Simulation summary

compound, method, remark, result
a single Y adatom on monolayer MoTe2, r2SCAN+rVV10, this method missed its lab check on barriers, hopping diffusion barrier E_hop along the lowest-barrier direction 0.399 eV
isolated Nb adatom on Fe(100), RPBE, the same calculation in r2SCAN+rVV10 missed its lab check on barriers; functionals disagree on its spin, hopping diffusion barrier E_hop along the lowest-barrier direction 0.347 eV; surface exchange barrier 0.717 eV
isolated Zr adatom on Ni(100), r2SCAN+rVV10, "this method missed its lab check on barriers; the adatom is metastable, as it's lower once it enters or rearranges the surface", hopping diffusion barrier E_hop along the lowest-barrier direction 0.491 eV
isolated C adatom on Ir(100), r2SCAN+rVV10, this method missed its lab check on barriers, hopping diffusion barrier E_hop along the lowest-barrier direction 1.051 eV
single Ta adatom on uncoated TaC(100), rev-vdW-DF2, the same calculation in r2SCAN+rVV10 missed its lab check on barriers, hopping diffusion barrier E_hop along the lowest-barrier direction 0.307 eV
a single Cu adatom on one layer of pseudomorphic Ru on W(110), r2SCAN+rVV10, not checked against measurements; the search for paths was incomplete; a lower route may have been missed; the slab's magnetism may be an artefact; the clean slab's structure differs between functionals; the added element's arrangement is assumed, hopping diffusion barrier E_hop along the lowest-barrier direction 0.708 eV; surface exchange barrier 0.986 eV
"lone Mo adatom on the Ag-alloyed Al(111) surface, with Ag in 25% of top-layer sites", RPBE, "not checked against measurements; the search for paths was incomplete; a lower route may have been missed; a lower site may have been missed; the adatom is metastable, as it's lower once it enters or rearranges the surface; functionals disagree on its spin; the added element's arrangement is assumed", hopping diffusion barrier E_hop along the lowest-barrier direction 0.422 eV
a single Ti adatom on Mo(211), PBEsol, the same calculation in r2SCAN+rVV10 missed its lab check on barriers, hopping diffusion barrier E_hop along the lowest-barrier direction 0.417 eV; adatom migration barrier for hopping in the second most favorable direction 2.232 eV; surface exchange barrier 1.331 eV
single adsorbed titanium atom on (111)-oriented copper strained 3% in biaxial tension, r2SCAN+rVV10, not checked against measurements, hopping diffusion barrier E_hop along the lowest-barrier direction 0.013 eV
one Pd adatom on a θ-TaN(0001) slab whose next N layer is wholly NH, r2SCAN+rVV10, this method missed its lab check on barriers; the program warned about an electronic state; the slab's magnetism may be an artefact; an idealized termination, hopping diffusion barrier E_hop along the lowest-barrier direction 0.162 eV
isolated Na adatom on Rh(100), PBEsol, the same calculation in r2SCAN+rVV10 missed its lab check on barriers, hopping diffusion barrier E_hop along the lowest-barrier direction 0.117 eV
"a single Ge adatom on bare tetragonal W2N(001), of the β-Mo2N type", rev-vdW-DF2, "the same calculation in r2SCAN+rVV10 missed its lab check on barriers; the surface is metastable, as it has a lower form", hopping diffusion barrier E_hop along the lowest-barrier direction 1.398 eV
a single Au adatom on monolayer WS2 under 1.5% of biaxial tension, r2SCAN+rVV10, this method missed its lab check on barriers, hopping diffusion barrier E_hop along the lowest-barrier direction 0.101 eV
Sb on 1L 1T-ZrS2 (one adsorbed atom), rev-vdW-DF2, the same calculation in r2SCAN+rVV10 missed its lab check on barriers; assumes that the spin changes freely along the path, hopping diffusion barrier E_hop along the lowest-barrier direction 0.340 eV
Y on 1L 1T-SnS2 (one adsorbed atom), HSE06//r2SCAN+rVV10, the same calculation in r2SCAN+rVV10 missed its lab check on barriers; the program warned about an electronic state; may depend on the cell and k-mesh, hopping diffusion barrier E_hop along the lowest-barrier direction 0.878 eV
single P adatom on uncoated AlN(10-10), rev-vdW-DF2, the same calculation in r2SCAN+rVV10 missed its lab check on barriers, hopping diffusion barrier E_hop along the lowest-barrier direction 1.191 eV; adatom migration barrier for hopping in the second most favorable direction 2.060 eV
a single Al adatom on Pd(100), RPBE, the same calculation in r2SCAN+rVV10 missed its lab check on barriers; the slab's magnetism may be an artefact, hopping diffusion barrier E_hop along the lowest-barrier direction 1.149 eV
single adsorbed manganese atom on (111)-oriented platinum strained 3% in biaxial tension, RPBE, not checked against measurements, hopping diffusion barrier E_hop along the lowest-barrier direction 0.139 eV
"single H adatom on bare CoSi2(111), ending in a Si-Co-Si trilayer", RPBE, the same calculation in r2SCAN+rVV10 missed its lab check on barriers, hopping diffusion barrier E_hop along the lowest-barrier direction 0.531 eV
Si on 1L 1T-HfSe2 (one adsorbed atom), HSE06//r2SCAN+rVV10, the same calculation in r2SCAN+rVV10 missed its lab check on barriers; the program warned about an electronic state; may depend on the cell and k-mesh, hopping diffusion barrier E_hop along the lowest-barrier direction 0.577 eV
C on 1L 1T-PtSe2 (one adsorbed atom), PBEsol, "the same calculation in r2SCAN+rVV10 missed its lab check on barriers; the adatom is metastable, as it's lower once it enters or rearranges the surface; it may sink or react before it hops", hopping diffusion barrier E_hop along the lowest-barrier direction 1.708 eV
isolated S adatom on Ru(10-10), RPBE, the same calculation in r2SCAN+rVV10 missed its lab check on barriers; the slab's magnetism may be an artefact, hopping diffusion barrier E_hop along the lowest-barrier direction 0.515 eV; adatom migration barrier for hopping in the second most favorable direction 0.567 eV
isolated P adatom on Au(111), PBEsol, the same calculation in r2SCAN+rVV10 missed its lab check on barriers, hopping diffusion barrier E_hop along the lowest-barrier direction 0.383 eV
a single Zr adatom on bare RuAl(110), rev-vdW-DF2, the same calculation in r2SCAN+rVV10 missed its lab check on barriers, hopping diffusion barrier E_hop along the lowest-barrier direction 1.185 eV; adatom migration barrier for hopping in the second most favorable direction 1.205 eV